Computed values

1. KO6SbW (space group Ima2): G0W0 from r²SCAN (with r²SCAN's spin-orbit coupling added) computed direct bandgap E_g,dir (G0W0 with SOC) 5.16 eV, computed minimum direct gap minus fundamental gap from G0W0 with spin-orbit coupling 0.12 eV